| Crystal | Symmetry | System | Theory | Result | measured |
|---|---|---|---|---|---|
| STe₆Zn₇ | #166 | - | r2SCAN | calculated density 6.630 g/cc; average nearest-neighbor distance ⟨dNN⟩ 2.799 Å; unit cell dimension a 3.969 Å; length of lattice vector c 69.13 Å; mean Zn-site bond distance (CN = 6) 2.823 Å | - |
| HfS₂Se₂Zr | #8 | - | rVV10 | calculated density 5.581 g/cc; average nearest-neighbor distance ⟨dNN⟩ 2.616 Å; unit cell dimension a 13.68 Å; b 3.745 Å; length of lattice vector c 6.487 Å; lattice angle β of the conventional cell 118.3 ° | - |
| Ge₂MgS₂Te | #164 | - | r2SCAN | calculated density 4.662 g/cc; average nearest-neighbor distance ⟨dNN⟩ 2.742 Å; unit cell dimension a 3.934 Å; length of lattice vector c 9.603 Å; mean Mg-site bond distance (CN = 6) 2.676 Å | - |
| C7H6N4O | P-1 | - | HSE06+D3 | calculated density 1.414 g/cc; average nearest-neighbor distance ⟨dNN⟩ 1.206 Å; unit cell dimension a 4.200 Å; b 8.064 Å; length of lattice vector c 11.75 Å; mean O-site bond distance (CN = 2) 1.367 Å | - |
| Fe₄MnPdPt₂ | #47 | - | PBEsol | calculated density 12.25 g/cc; average nearest-neighbor distance ⟨dNN⟩ 2.618 Å; unit cell dimension a 3.795 Å; b 5.244 Å; length of lattice vector c 5.280 Å; mean Pt-site bond distance (CN = 12) 2.650 Å | - |
| Fe₅Ni₆Sn | #12 | - | r2SCAN | calculated density 8.736 g/cc; average nearest-neighbor distance ⟨dNN⟩ 2.468 Å; unit cell dimension a 12.51 Å; b 5.208 Å; length of lattice vector c 4.377 Å; lattice angle β of the conventional cell 91.11 ° | - |
| zinc-blende aluminum arsenide | - | under biaxial strain of -2% in the (001) plane | PBEsol | calculated density 3.769 g/cc; average nearest-neighbor distance ⟨dNN⟩ 2.444 Å; smallest first-neighbour distance of arsenic 2.444 Å; distance from arsenic to the furthest atom in its first coordination sphere 2.444 Å; strain component in the direction normal to (001) 1.975 % | unstrained AlAs (F-43m): density = 3.7 g/cm³ |
| Ag₂LiSbTe₄ | #121 | - | r2SCAN | calculated density 5.331 g/cc; average nearest-neighbor distance ⟨dNN⟩ 2.777 Å; unit cell dimension a 6.511 Å; length of lattice vector c 12.56 Å; mean Li-site bond distance (CN = 4) 2.842 Å | - |
| CaO₆SeSi | #149 | - | r2SCAN | calculated density 4.062 g/cc; average nearest-neighbor distance ⟨dNN⟩ 1.852 Å; unit cell dimension a 4.741 Å; length of lattice vector c 5.105 Å; mean Si-site bond distance (CN = 6) 1.785 Å | - |
| AgCd₂GaTe₄ | #6 | - | r2SCAN | calculated density 5.683 g/cc; average nearest-neighbor distance ⟨dNN⟩ 2.696 Å; unit cell dimension a 7.459 Å; b 4.515 Å; length of lattice vector c 7.921 Å; lattice angle β of the conventional cell 90.36 ° | - |
| Ba₂BiO₆Sc | #123 | 67% unlike-species pairs, P4/mmm ordering | r2SCAN | calculated density 6.966 g/cc; average nearest-neighbor distance ⟨dNN⟩ 2.263 Å | - |
| Zn2SnPbAs2Sb2 | P1 | - | r2SCAN | calculated density 6.069 g/cc; average nearest-neighbor distance ⟨dNN⟩ 2.577 Å; unit cell dimension a 7.540 Å; b 7.540 Å; length of lattice vector c 8.676 Å | - |
| ZrMoWN3 | Imm2 | - | PBEsol | calculated density 10.35 g/cc; average nearest-neighbor distance ⟨dNN⟩ 1.999 Å; unit cell dimension a 2.878 Å; b 3.925 Å; length of lattice vector c 11.73 Å; mean W-site bond distance (CN = 4) 1.991 Å | - |
| AuBi₈Rh₂Zn | #139 | - | PBEsol | calculated density 11.39 g/cc; average nearest-neighbor distance ⟨dNN⟩ 2.904 Å; unit cell dimension a 6.752 Å; length of lattice vector c 13.69 Å; mean Au-site bond distance (CN = 8) 2.989 Å | - |
| F₆MoNb | #225 | - | PBEsol | calculated density 3.735 g/cc; unit cell dimension a 8.136 Å | - |
| ZrNb3N4 | Pm-3m | - | r2SCAN | calculated density 8.000 g/cc; average nearest-neighbor distance ⟨dNN⟩ 2.228 Å; unit cell dimension a 4.455 Å; mean Nb-site bond distance (CN = 6) 2.228 Å | - |
| C₃HfNbTa₂ | #160 | - | r2SCAN | calculated density 12.45 g/cc; average nearest-neighbor distance ⟨dNN⟩ 2.218 Å; unit cell dimension a 3.150 Å; length of lattice vector c 31.17 Å; mean Nb-site bond distance (CN = 3) 2.198 Å | - |
| CdGeIn₂Sb₄ | #121 | - | r2SCAN | calculated density 5.601 g/cc; average nearest-neighbor distance ⟨dNN⟩ 2.730 Å; unit cell dimension a 6.482 Å; length of lattice vector c 12.73 Å; mean Sb-site bond distance (CN = 4) 2.791 Å | - |
| ordered Si₀.₅Sn₀.₅ | #194 | - | r2SCAN | calculated density 5.418 g/cc; average nearest-neighbor distance ⟨dNN⟩ 2.828 Å; unit cell dimension a 3.875 Å; length of lattice vector c 6.920 Å; min. NN distance for Sn 2.828 Å | - |
| PtSr₂ | #166 | - | PBEsol | calculated density 5.570 g/cc; average nearest-neighbor distance ⟨dNN⟩ 2.973 Å; unit cell dimension a 4.397 Å; length of lattice vector c 19.78 Å; mean Sr-site bond distance (CN = 3) 2.973 Å | - |
| O₄SiW | #47 | 50% unlike-species pairs, Pmm2 ordering | r2SCAN | calculated density 7.896 g/cc; average nearest-neighbor distance ⟨dNN⟩ 1.825 Å; unit cell dimension a 5.744 Å; b 6.273 Å; length of lattice vector c 6.441 Å | - |
| AgAu₈ | #139 | - | PBEsol | calculated density 18.34 g/cc; average nearest-neighbor distance ⟨dNN⟩ 2.873 Å; unit cell dimension a 8.642 Å; length of lattice vector c 4.082 Å; mean first-shell distance ⟨R⟩ for the Au site 3.031 Å | - |
| KAgF3 | Pm-3m | - | PBEsol | calculated density 4.249 g/cc; average nearest-neighbor distance ⟨dNN⟩ 2.330 Å; unit cell dimension a 4.304 Å; mean K-site bond distance (CN = 12) 3.043 Å | - |
| pyrite-type MnTe2 | Pa-3 | - | r2SCAN+rVV10 | calculated density 6.116 g/cc; average nearest-neighbor distance ⟨dNN⟩ 2.825 Å; unit cell dimension a 6.958 Å; min. NN distance for Mn 2.907 Å | density = 6.15 g/cm³ (from lattice constant), a = 6.94 Å (cP12) |